{"formula": "KCuCl3", "sg": "Pm-3m", "expt.": "KCuCl3 (P21/c): formation enthalpy = -667 kJ/mol (single crystal, 298.15 K)", "xc": "revPBE+D3(BJ)", "remark": "doubtful: it includes the strain energy of another functional's geometry", "formation energy [eV/atom]": -1.21}
{"formula": "La2Hg", "sg": "P6_3/mmc", "xc": "r2SCAN", "volume [Å³/atom]": 31.6}
{"formula": "InAlN2", "sg": "I-42d", "expt.": "Al0.5In0.5N (alloy, wurtzite, P63mc): optical gap = 2.56 eV (film, sputtered on sapphire, degenerate n-type 10^20-10^21 cm-3, Burstein-Moss shifted)", "xc": "PBE", "calculated smallest direct gap [eV]": 1.295}
{"formula": "HfO2", "sg": "Pca21", "case": "+1.6% uniaxial strain along [100]", "expt.": "unstrained HfO2 (phase not stated): band gap = 5.9 eV", "xc": "HSE06@PBE", "calculated band gap [eV]": 6.29}